Computed values

## Hf3SnO8 in I-42m
r2SCAN+rVV10 results
remark: doubtful: the cell and its end members may not have kept one structure
mixing energy relative to HfO2 and SnO2 in the P42/nmc structure: -12.26 meV per atom